DFT results

At the a collision-limit estimate on ωB97M-V//PBE0-D3(BJ) level, the gas-phase reaction ZrCp2(NEtMe)2 → ZrCp2(NEtMe) + NEtMe (remark: not checked against measurements) shows a log10 of an upper bound on the high-pressure rate constant in s⁻¹ (200 °C) of -10.4, a log10 of an upper bound on the high-pressure rate constant in s⁻¹ (300 °C) of -4.9 and a log10 of an upper bound on the high-pressure rate constant in s⁻¹ (400 °C) of -1.1.
According to HSE06, La4Pb3 (I-43d, No. 220) (relaxed using the r2SCAN functional) (remark: its Fermi surface is small, so slight doping could change this greatly; it has a gap, or nearly one, in some functional, so may be no metal) has a mean Fermi velocity of 4.24 ×10⁵ m/s.
At the DLPNO-CCSD(T)/CBS//B3LYP-D4 plus ωB97M-V/SMD solvation with no outer waters level, the complexation equilibrium [ZrF2(H2O)6]²⁺ + F⁻ ⇌ [ZrF3(H2O)5]⁺ + H2O in water (remark: the same calculation in ωB97M-V/SMD missed its lab check; the method's mean absolute error on like measurements is 9.5 log units) shows a log10 of the binding constant at 25 °C of 23.1.
At the RPBE + defect scattering theory level, interstitial Cl in Al2Ca (Fd-3m) (remark: not checked against measurements) shows a residual resistivity in the dilute limit of 14.3 μΩ cm per at.%.
According to HSE06 on r2SCAN geometries, a Ga atom (bonded to 5 O; 2.49 Å from the defect) at interstitial H (charge +1; as a hydroxyl; nearest metals Ga at 2.4 Å, Ga at 2.5 Å, Ga at 2.6 Å, Ga at 2.7 Å and Ga at 3.2 Å) in amorphous form of Ga2O3 (remark: such values missed their lab check; a learned potential made the glass; the sign means little, as η is near 1) has a quadrupole coupling C_Q of ⁷¹Ga of -16.8 MHz.
According to HSE06+rVV10 on r2SCAN+rVV10 geometries, Pd single atom on pristine 1H-phase MoS2 monolayer, free-standing (remark: the same calculation in r2SCAN+rVV10 missed its lab check) has a binding energy (at its deepest site, against the free atom, positive if bound) of 2.15 eV.
According to r2SCAN, a self-supporting film (orientation (111), thickness 3.07 nm) of Al3Sc (Pm-3m, No. 221) (slab of 13 atomic layers, ordered N adlayer (3.5 atoms/nm²) on the top surface) has a density of states at the Fermi level (per atom of the conductor) of 0.306 states/(eV atom).
According to PBE0-D3(BJ), gaseous InBr3(PMe3) has a dipole moment of 8.29 D, a HOMO energy of -7.68 eV, a computed HOMO-LUMO gap of 6.12 eV, a zero-point energy of 306.2 kJ/mol, a standard entropy at 298 K of 527 J/(mol K) and a harmonic wavenumber of the strongest infrared band of 981 cm-1.
According to LDA, perovskite SrTiO3 with 5 Sn for Ti in 8 formula units (one quasi-random cell, stress-free, space group P1, pseudocubic axes a ≤ b ≤ c) (remark: not checked against measurements; the cell is polar, so this may be a frozen ferroelectric's response; omits the quantum motion that keeps real SrTiO3 non-polar; includes local shifts around the defects) has an ionic polarization from formal charges of 4.2 μC/cm².
At the RPBE//r2SCAN+rVV10 level, NiAl(110) + 26.0 F/nm² (adsorbed on the bare surface) (A = 0.92 nm² per surface cell) (remark: a rebuilt layer, which a real surface needn't reach; r2SCAN+rVV10 missed its lab check on level shifts) shows a work function of 5.83 eV and a change in work function from the unmodified surface of 1.21 eV.
At the r2SCAN level, the zinc-blende phase of AlN in which zinc substitution for 12.5% of the cations is compensated by vacancies on 4.17% of the nitrogen sublattice (unstressed, disorder represented by a single Al42Zn6N46 quasirandom cell) (remark: the same calculation in HSE06 missed its lab check) shows a computed band gap (counting any defect levels) of 1.35 eV.
At the HSE06 level, a Nb dopant on a Ga site (NbGa) in GaN (total magnetization (μB): 0 for q = +2, 1 for q = +1) shows a mass-weighted displacement ΔQ between the charge states (+2/+1) of 1.39 amu^½ Å and a largest displacement of an atom between the charge states (+2/+1) of 0.10 Å.
According to PBEsol, TaN (P-6m2) (WC-type structure, in shear on (10-10) along [0001], other stresses relaxed) has a true shear stress (at 15% shear strain) of 27.1 GPa and a true shear stress (at 17.5% shear strain) of 26.1 GPa.
According to HSE06+rVV10 on r2SCAN+rVV10 geometries, one Rh atom on free-standing monolayer h-BN with a single B vacancy whose 3 rim atoms are replaced by O (where it lands, in a periodic sheet of 71 atoms) has a highest filled level relative to the vacuum (on the atom's side) of -4.63 eV and a lowest empty level relative to the vacuum (on the atom's side) of -2.34 eV.
At the HSE06-D3//r2SCAN+rVV10 level, Ge(100)-(2×1) with one H on each dimer atom and adsorbed AlCl3 (undissociated, 0.78 molecules/nm²) (remark: not checked against measurements) shows an adsorption energy (against half a free Al2Cl6 molecule) of -0.34 eV.
According to LDA, a SrTiO3–CaTiO3 perovskite superlattice with (111) orientation (P21 phase, stress-free 1/3 cation-layer sequence, a ≤ b ≤ c along the pseudocubic axes) (remark: the same calculation in PBEsol on the r2SCAN+rVV10 structure missed its lab check) has an optical permittivity along a of 6.32, an optical permittivity along b of 6.30 and an optical permittivity along c of 6.30.
At the optB88-vdW on rev-vdW-DF2 geometries level, an ordered monolayer of the thiol C12H26S (R-SH → RS* + ½ H2, R = dodecyl) on bare W(110) surface (molecular coverage 4.04 nm⁻², 2 per periodic cell) (remark: not checked against measurements; noisy by about 0.05 eV) shows a work function of the uncoated surface of 5.07 eV.
According to ωB97M-V//ωB97X-D3(BJ), gaseous MoCpH(CO)2 (name: dicarbonyl(cyclopentadienyl)hydridomolybdenum) (remark: a ground state's spin is unsure) has a Mo 4d share of the orbital emptied by vertical ionization of 75 %, a C 2p share of the orbital emptied by vertical ionization of 14 %, a O 2p share of the orbital emptied by vertical ionization of 9 % and a root-mean-square radius of the orbital emptied by vertical ionization of 1.7 Å.
According to PBEsol, a random distribution of Ru on the Al sublattice of Ru2Al3 (I4/mmm, No. 139) (5% of Al sites, equivalent to 3.0 per 100 total lattice sites) has a typical distance from Ru to the nearest Ru of 2.99 Å, a typical distance from Ru to the nearest Al of 2.51 Å and a typical distance from Al to the nearest Al of 2.70 Å.
At the RPBE//r2SCAN+rVV10 level, the etch step (*Si)2SiF2 + HF(g) + HF(g) → (*Si)SiF3 + *SiH + HF(g) (HF breaking the Si-Si back bond, with a second HF as the proton's relay; once the site has reacted with 1 HF) on Si(111) terminated with one H per outermost Si atom (A = 1.15 nm² per surface cell) (remark: not checked against measurements) shows a co-adsorption energy of both molecules before reaction (negative if bound) of -0.27 eV, a reaction energy (from the separated reactants to the separated products) of -0.74 eV, a reaction energy (from the separated reactants to the adsorbed products, before desorption) of -0.75 eV and a desorption energy of the gaseous product of 0.01 eV.
At the scalar-relativistic r2SCAN level, a pair of neutral Y and Zr atoms in vacuum (lowest electronic state found, relative to the separated-atom limit) (remark: not checked against measurements) shows an interaction energy (0.7 Å apart) of 771.9 eV, an interaction energy (0.8 Å apart) of 486.4 eV, an interaction energy (0.9 Å apart) of 311.9 eV and an interaction energy (1 Å apart) of 201.0 eV.
According to r2SCAN+rVV10 with PBEsol's Born charges and ε∞, rutile-structured TiO2 (pseudomorphic (101) film on RuO2, single-domain P21/c phase, ideal rutile frame, at 0 K and constant strain) (remark: this method missed its lab check; undoped rutile TiO2 comes out much too soft) has a permittivity between fields of ±1 MV/cm (normal to the film) of 249, a polarization induced by 1 MV/cm (normal to the film) of 21.92 μC/cm² and an energy density stored at 1 MV/cm (normal to the film) of 9.76 J/cm³.
According to ωB97M-V//ωB97X-D3(BJ), the reaction IrF3(NH2)⁺(g) → IrF3⁺(g) + NH2(g) (remark: not checked against measurements; includes a large, rough spin-orbit shift; a ground state's spin is unsure; spin-contaminated) has a dissociation energy at 0 K of 3.54 eV.
According to LAK with a full core hole on r2SCAN geometries, an O atom (neighbours Ga at 1.88 Å (which has 5 O), Zn at 1.99 Å (4 O), In at 2.09 Å (5 O)) in amorphous indium gallium zinc oxide with an atomic ratio of In:Ga:Zn = 2:1:2 (non-defective cell, melt-quench realization 1, spectrum broadened by 1 eV, photon energies calibrated using the experimental ZnO peak) (remark: not checked against measurements; a learned potential made the glass) has a peak cross-section of the O K-edge absorption (1st of 3 peaks) of 0.85 Mb, a peak cross-section of the O K-edge absorption (2nd of 3 peaks) of 0.93 Mb and a peak cross-section of the O K-edge absorption (3rd of 3 peaks) of 0.53 Mb.